Computed values

InPt5Pd2 (I4/mmm, #139) | MACE-MPA-0 (machine-learned potential) | volume: 16.0 Å³/atom
TaNiAgAl (F-43m, #216) | HSE12 | volume: 14.8 Å³/atom
HfSnS2Te2 (Imma, #74), +2.4% equibiaxial strain in (001) | PET-MAD-S 1.6 (machine-learned potential) | volume: 28.2 Å³/atom
Cs4Li3AgTi2Te8 (C2, #5), +1% equibiaxial strain in (001) | r2SCAN meta-GGA | volume: 37.6 Å³/atom